First-principles data

HSE06 predicts that Zr6CN2 (space group P-31m) has a calculated E$_{gap}$ of 0.0 eV.